Simulation summary

[PET-OMAD-S (machine-learned potential)] monoclinic Mg₄PbSSe₂Te₂ (Cm, #8): transverse speed of sound in a polycrystal = 2.423 km/s, elastic Debye temperature = 280.0 K
[GGA-PBEsol] rhombohedral C₂HfNbW (R3m, #160): formation energy = -0.56 eV per atom
[r2SCAN+D3(BJ)-ATM] monoclinic CaNSb (P2₁/m, #11): volume = 20.4 Å³ per atom
[PET-OMat-S (machine-learned potential)] rhombohedral K₃Rb₃S₂Se₃Te (R3, #146) (remark: without LO-TO splitting): highest zone-center phonon = 348 cm⁻¹
[rVV10] rhombohedral AlO₄ScZn (R3m, #160), +2.4% uniaxial strain along [0001], other dimensions held: energy relative to the unstrained cell = 5.395 meV/atom, uniaxial stress, positive in tension = 6.570 GPa
[vdW-DF-cx] hexagonal N₅Ta₄V (P-6m2, #187): density of states within about 0.2 eV of the Fermi level = 0.057 states/eV per atom
[GGA-PBEsol] cubic Cd₃HgS₄ (P-43m, #215) (remark: without LO-TO splitting): highest zone-center phonon = 284 cm⁻¹
[GFN1-xTB (tight binding)] GeSi2C3 (Cm), -1% biaxial strain in the (001) plane: calculated smallest direct gap = 1.858 eV
[optB86b-vdW] orthorhombic Mg₂O₄Sn (Imma, #74): calculated band gap = 1.81 eV
[HSE] monoclinic S₃Se₃Sn₄ (P2/m, #10) (remark: doubtful: it includes the strain energy of another functional's geometry): energy of mixing from Sn2Se3 and Sn2S3 in the R-3m structure = 7.351 meV/atom
[rSCAN] Ba2CuN2 (I4/mmm): density of states within about 0.2 eV of the Fermi level = 0.725 states/eV per atom
[AM05] triclinic Ca₅N₈Ru₂Sr₃ (P1, #1) (remark: doubtful: it includes the strain energy of another functional's geometry): formation energy = -0.79 eV per atom